Calculated properties

* indium zinc oxide (amorphous, 1 In per 3 Zn), Zn atom (bonded to 4 O; to 5 O without the defect; 3.71 Å from the defect) at an O vacancy (charge +2; the missing O was bonded to 1 In and 3 Zn; nearest metals Zn at 2.1 Å, In at 2.2 Å, Zn at 2.3 Å, Zn at 2.4 Å and In at 3.4 Å): r²SCAN (remark: not checked against measurements; a learned potential made the glass; includes a lasting rearrangement of the glass; without the cell's charged background, about 0.2 eV higher per unit of positive charge; with the core hole its sign may differ) Zn 1s binding energy shift in the initial-state approximation, relative to the Zn mean in the pristine film -0.03 eV, change in the atom's initial-state Zn 1s binding energy on introducing the defect 0.45 eV
* gallium zinc oxide (amorphous, 1 Ga per 2 Zn), Zn atom (bonded to 4 O; 3.15 Å from the defect) at interstitial H (charge +1; as a hydroxyl; nearest metals Zn at 2.5 Å, Zn at 2.5 Å, Zn at 2.7 Å, Zn at 2.9 Å and Zn at 3.2 Å): r²SCAN (remark: not checked against measurements; a learned potential made the glass; includes a lasting rearrangement of the glass; without the cell's charged background, about 0.2 eV higher per unit of positive charge; with the core hole its sign may differ) Zn 1s binding energy shift in the initial-state approximation, relative to the Zn mean in the pristine film 0.05 eV, change in the atom's initial-state Zn 1s binding energy on introducing the defect -0.10 eV
* amorphous In-Ga-Zn oxide (In:Ga:Zn = 2:1:1), Zn atom (with a share of the trapped electrons; neighbours O at 1.94 and 2.07 Å; H at 1.77 Å; nearest metal In at 2.56 Å; 1.47 Å from the defect) at an O vacancy holding one H (charge -1; as H on metal; the missing O was bonded to 2 In and 2 Zn; nearest metals Zn at 1.5 Å, Zn at 2.1 Å, In at 2.5 Å, In at 2.5 Å and In at 2.9 Å): r²SCAN (remark: not checked against measurements; a learned potential made the glass; it may ionize in a larger cell; metals trap two of the electrons, and in HSE06 such forms are almost never as stable as charge +1; includes a lasting rearrangement of the glass; without the cell's charged background, about 0.2 eV higher per unit of positive charge; with the core hole its sign may differ) Zn 1s binding energy shift in the initial-state approximation, relative to the Zn mean in the pristine film 1.23 eV, change in the atom's initial-state Zn 1s binding energy on introducing the defect 0.76 eV
* indium zinc oxide (amorphous, 1 In per 1 Zn), Zn atom (bonded to 4 O; 3.14 Å from the defect) at an O vacancy holding two H (charge 0; as two H on metals; the missing O was bonded to 2 In and 1 Zn; nearest metals Zn at 1.9 Å, In at 2.0 Å, In at 2.1 Å, In at 3.1 Å and In at 3.4 Å): r²SCAN (remark: not checked against measurements; a learned potential made the glass; includes a lasting rearrangement of the glass; with the core hole its sign may differ) Zn 1s binding energy shift in the initial-state approximation, relative to the Zn mean in the pristine film -0.03 eV, change in the atom's initial-state Zn 1s binding energy on introducing the defect 0.08 eV
* amorphous Ga-Zn oxide (Ga:Zn = 1:5), Zn atom (bonded to 4 O; 3.57 Å from the defect) at an O vacancy (charge +2; the missing O was bonded to 4 Zn; nearest metals Zn at 1.9 Å, Zn at 2.4 Å, Zn at 2.7 Å, Zn at 2.8 Å and Ga at 3.1 Å): r²SCAN (remark: not checked against measurements; a learned potential made the glass; includes a lasting rearrangement of the glass; without the cell's charged background, about 0.2 eV higher per unit of positive charge; with the core hole its sign may differ) Zn 1s binding energy shift in the initial-state approximation, relative to the Zn mean in the pristine film 0.31 eV, change in the atom's initial-state Zn 1s binding energy on introducing the defect 0.13 eV
* a-In–Ga–Zn–O with cation ratio In:Ga:Zn = 2:1:2, Zn atom (bonded to 4 O; 2.73 Å from the defect) at an O vacancy (charge +2; the missing O was bonded to 1 Ga and 3 Zn; nearest metals Ga at 1.8 Å, Zn at 2.0 Å, Zn at 2.2 Å, Zn at 2.7 Å and In at 3.6 Å): r²SCAN (remark: not checked against measurements; a learned potential made the glass; without the cell's charged background, about 0.2 eV higher per unit of positive charge; with the core hole its sign may differ) Zn 1s binding energy shift in the initial-state approximation, relative to the Zn mean in the pristine film 0.34 eV, change in the atom's initial-state Zn 1s binding energy on introducing the defect 0.26 eV
* amorphous InGaZnO$_4$ generated with a cooling rate of 270 K/ps, Zn atom (bonded to 4 O; to 3 O without the defect; 3.43 Å from the defect) at an O vacancy holding one H (charge -1; as H on metal; the missing O was bonded to 2 In and 1 Ga; nearest metals Zn at 1.7 Å, In at 2.0 Å, In at 2.5 Å, Zn at 3.0 Å and Ga at 3.5 Å): r²SCAN (remark: not checked against measurements; a learned potential made the glass; it may ionize in a larger cell; metals trap two of the electrons, and in HSE06 such forms are almost never as stable as charge +1; without the cell's charged background, about 0.2 eV higher per unit of positive charge; with the core hole its sign may differ) Zn 1s binding energy shift in the initial-state approximation, relative to the Zn mean in the pristine film -0.48 eV, change in the atom's initial-state Zn 1s binding energy on introducing the defect -1.18 eV
* indium zinc oxide (amorphous, 1 In per 5 Zn), Zn atom (bonded to 4 O; 3.64 Å from the defect) at an O vacancy holding one H (charge +1; as H on metal; the missing O was bonded to 1 In and 4 Zn; nearest metals Zn at 1.8 Å, Zn at 2.2 Å, In at 2.2 Å, Zn at 2.6 Å and Zn at 2.7 Å): r²SCAN (remark: not checked against measurements; a learned potential made the glass; without the cell's charged background, about 0.2 eV higher per unit of positive charge; with the core hole its sign may differ) Zn 1s binding energy shift in the initial-state approximation, relative to the Zn mean in the pristine film 0.08 eV, change in the atom's initial-state Zn 1s binding energy on introducing the defect 0.00 eV
* indium zinc oxide (amorphous, 1 In per 2 Zn), Zn atom (bonded to 5 O; 3.51 Å from the defect) at interstitial H (charge +1; as a hydroxyl; nearest metals Zn at 2.5 Å, In at 2.5 Å, In at 2.7 Å, In at 2.7 Å and In at 2.8 Å): r²SCAN (remark: not checked against measurements; a learned potential made the glass; without the cell's charged background, about 0.2 eV higher per unit of positive charge; with the core hole its sign may differ) Zn 1s binding energy shift in the initial-state approximation, relative to the Zn mean in the pristine film -0.12 eV, change in the atom's initial-state Zn 1s binding energy on introducing the defect 0.06 eV
* amorphous In-Ga-Zn oxide (In:Ga:Zn = 1:1:4), Zn atom (bonded to 5 O; 3.78 Å from the defect) at interstitial H (charge -1; as H on metal; nearest metals Zn at 1.7 Å, Zn at 1.8 Å, Zn at 2.2 Å, Zn at 2.7 Å and Zn at 2.9 Å): r²SCAN (remark: not checked against measurements; a learned potential made the glass; usually not the lowest form at this charge; without the cell's charged background, about 0.2 eV higher per unit of positive charge; with the core hole its sign may differ) Zn 1s binding energy shift in the initial-state approximation, relative to the Zn mean in the pristine film 0.29 eV, change in the atom's initial-state Zn 1s binding energy on introducing the defect -0.01 eV
* amorphous In-Ga-Zn oxide (In:Ga:Zn = 4:2:3), Zn atom (bonded to 4 O; 3.51 Å from the defect) at an O vacancy (charge +2; the missing O was bonded to 2 In and 2 Ga; nearest metals Ga at 2.3 Å, In at 2.3 Å, Ga at 2.6 Å, In at 2.6 Å and In at 3.4 Å): r²SCAN (remark: not checked against measurements; a learned potential made the glass; without the cell's charged background, about 0.2 eV higher per unit of positive charge; with the core hole its sign may differ) Zn 1s binding energy shift in the initial-state approximation, relative to the Zn mean in the pristine film 0.16 eV, change in the atom's initial-state Zn 1s binding energy on introducing the defect 0.05 eV
* indium zinc oxide (amorphous, 5 In per 1 Zn), Zn atom (neighbours O at 1.87, 1.95, 2.01 and 2.08 Å; nearest metal In at 2.97 Å), defect-free, quenched sample 2: r²SCAN (remark: not checked against measurements; a learned potential made the glass) Zn 1s binding energy shift in the initial-state approximation, relative to the Zn mean in the pristine film -0.34 eV
* amorphous In-Ga-Zn oxide (In:Ga:Zn = 1:1:2), Zn atom (with a share of the trapped electrons; neighbours O at 1.94, 1.96 and 2.16 Å; nearest metal Zn at 2.53 Å; 2.77 Å from the defect) at interstitial H (charge -1; as a hydroxyl; nearest metals Ga at 2.5 Å, Zn at 2.8 Å, In at 2.9 Å, Ga at 3.0 Å and Zn at 3.3 Å): r²SCAN (remark: not checked against measurements; a learned potential made the glass; metals trap two of the electrons, and in HSE06 such forms are almost never as stable as charge +1; includes a lasting rearrangement of the glass; without the cell's charged background, about 0.2 eV higher per unit of positive charge; with the core hole its sign may differ) Zn 1s binding energy shift in the initial-state approximation, relative to the Zn mean in the pristine film 1.08 eV, change in the atom's initial-state Zn 1s binding energy on introducing the defect 1.38 eV
* gallium zinc oxide (amorphous, 2 Ga per 1 Zn), Zn atom (bonded to 4 O; 2.11 Å from the defect) at an O vacancy (charge 0; the missing O was bonded to 2 Ga and 2 Zn; nearest metals Ga at 1.4 Å, Ga at 1.6 Å, Zn at 2.1 Å, Zn at 2.6 Å and Ga at 3.4 Å): r²SCAN (remark: not checked against measurements; a learned potential made the glass; with the core hole its sign may differ) Zn 1s binding energy shift in the initial-state approximation, relative to the Zn mean in the pristine film 0.48 eV, change in the atom's initial-state Zn 1s binding energy on introducing the defect 0.11 eV
* amorphous In-Ga-Zn oxide (In:Ga:Zn = 1:3:2), Zn atom (bonded to 4 O; 3.87 Å from the defect) at an O vacancy (charge 0; the missing O was bonded to 2 Ga and 1 Zn; nearest metals Ga at 1.6 Å, Ga at 1.7 Å, Zn at 1.8 Å, Ga at 3.7 Å and Zn at 3.9 Å): r²SCAN (remark: not checked against measurements; a learned potential made the glass; with the core hole its sign may differ) Zn 1s binding energy shift in the initial-state approximation, relative to the Zn mean in the pristine film -0.44 eV, change in the atom's initial-state Zn 1s binding energy on introducing the defect 0.03 eV
* amorphous In-Ga-Zn oxide (In:Ga:Zn = 3:1:2), Zn atom (bonded to 4 O; 3.00 Å from the defect) at interstitial H (charge +1; as a hydroxyl; nearest metals Zn at 2.3 Å, Zn at 2.4 Å, In at 2.6 Å, In at 2.6 Å and In at 2.8 Å): r²SCAN (remark: not checked against measurements; a learned potential made the glass; without the cell's charged background, about 0.2 eV higher per unit of positive charge; with the core hole its sign may differ) Zn 1s binding energy shift in the initial-state approximation, relative to the Zn mean in the pristine film 0.06 eV, change in the atom's initial-state Zn 1s binding energy on introducing the defect -0.05 eV
* amorphous In-Ga-Zn oxide (In:Ga:Zn = 4:1:1), Zn atom (bonded to 4 O; 3.06 Å from the defect) at interstitial H (charge -1; as a hydroxyl; nearest metals In at 2.4 Å, Zn at 2.6 Å, In at 2.8 Å, In at 2.8 Å and In at 3.1 Å): r²SCAN (remark: not checked against measurements; a learned potential made the glass; metals trap two of the electrons, and in HSE06 such forms are almost never as stable as charge +1; includes a lasting rearrangement of the glass; without the cell's charged background, about 0.2 eV higher per unit of positive charge; with the core hole its sign may differ) Zn 1s binding energy shift in the initial-state approximation, relative to the Zn mean in the pristine film 0.23 eV, change in the atom's initial-state Zn 1s binding energy on introducing the defect 0.06 eV
* a-In–Ga–Zn–O with cation ratio In:Ga:Zn = 2:3:1, Zn atom (bonded to 4 O; 1.46 Å from the defect) at an O vacancy holding one H (charge -1; as H on metal; the missing O was bonded to 1 In, 2 Ga and 1 Zn; nearest metals Zn at 1.5 Å, Ga at 1.8 Å, Ga at 2.1 Å, Zn at 2.6 Å and In at 3.6 Å): r²SCAN (remark: not checked against measurements; a learned potential made the glass; metals trap two of the electrons, and in HSE06 such forms are almost never as stable as charge +1; without the cell's charged background, about 0.2 eV higher per unit of positive charge; with the core hole its sign may differ) Zn 1s binding energy shift in the initial-state approximation, relative to the Zn mean in the pristine film 0.02 eV, change in the atom's initial-state Zn 1s binding energy on introducing the defect -0.38 eV
* amorphous In-Ga-Zn oxide (In:Ga:Zn = 5:1:6), Zn atom (bonded to 4 O; 3.64 Å from the defect) at interstitial H (charge -1; as H on metal; nearest metals Zn at 1.9 Å, In at 2.0 Å, In at 2.2 Å, Zn at 3.2 Å and Ga at 3.3 Å): r²SCAN (remark: not checked against measurements; a learned potential made the glass; usually not the lowest form at this charge; without the cell's charged background, about 0.2 eV higher per unit of positive charge; with the core hole its sign may differ) Zn 1s binding energy shift in the initial-state approximation, relative to the Zn mean in the pristine film 0.21 eV, change in the atom's initial-state Zn 1s binding energy on introducing the defect -0.10 eV
* a-In–Ga–Zn–O with cation ratio In:Ga:Zn = 5:1:3, Zn atom (bonded to 3 O; to 4 O without the defect; 2.38 Å from the defect) at an O vacancy (charge +2; the missing O was bonded to 1 Ga and 2 Zn; nearest metals Zn at 2.4 Å, Ga at 2.5 Å, Zn at 2.7 Å, Zn at 3.0 Å and Zn at 3.4 Å): r²SCAN (remark: not checked against measurements; a learned potential made the glass; includes a lasting rearrangement of the glass; without the cell's charged background, about 0.2 eV higher per unit of positive charge; with the core hole its sign may differ) Zn 1s binding energy shift in the initial-state approximation, relative to the Zn mean in the pristine film 0.68 eV, change in the atom's initial-state Zn 1s binding energy on introducing the defect 0.99 eV
* a-In–Ga–Zn–O with cation ratio In:Ga:Zn = 3:1:1, Zn atom (bonded to 4 O; 2.82 Å from the defect) at interstitial H (charge +1; as a hydroxyl; nearest metals Zn at 2.5 Å, In at 2.7 Å, Zn at 2.7 Å, In at 2.8 Å and Zn at 2.8 Å): r²SCAN (remark: not checked against measurements; a learned potential made the glass; without the cell's charged background, about 0.2 eV higher per unit of positive charge; with the core hole its sign may differ) Zn 1s binding energy shift in the initial-state approximation, relative to the Zn mean in the pristine film 0.44 eV, change in the atom's initial-state Zn 1s binding energy on introducing the defect -0.13 eV
* gallium zinc oxide (amorphous, 1 Ga per 1 Zn), Zn atom (bonded to 4 O; 3.86 Å from the defect) at an O vacancy (charge +2; the missing O was bonded to 2 Ga and 1 Zn; nearest metals Zn at 2.7 Å, Ga at 2.7 Å, Ga at 3.1 Å, Zn at 3.7 Å and Ga at 3.8 Å): r²SCAN (remark: not checked against measurements; a learned potential made the glass; without the cell's charged background, about 0.2 eV higher per unit of positive charge; with the core hole its sign may differ) Zn 1s binding energy shift in the initial-state approximation, relative to the Zn mean in the pristine film 0.15 eV, change in the atom's initial-state Zn 1s binding energy on introducing the defect 0.08 eV
* a-In–Ga–Zn–O with cation ratio In:Ga:Zn = 10:1:1, Zn atom (bonded to 4 O; 3.80 Å from the defect) at interstitial H (charge -1; as a hydroxyl; nearest metals In at 2.5 Å, In at 2.6 Å, In at 2.8 Å, In at 2.8 Å and Zn at 3.4 Å): r²SCAN (remark: not checked against measurements; a learned potential made the glass; it may ionize in a larger cell; metals trap two of the electrons, and in HSE06 such forms are almost never as stable as charge +1; without the cell's charged background, about 0.2 eV higher per unit of positive charge; with the core hole its sign may differ) Zn 1s binding energy shift in the initial-state approximation, relative to the Zn mean in the pristine film -0.41 eV, change in the atom's initial-state Zn 1s binding energy on introducing the defect -0.13 eV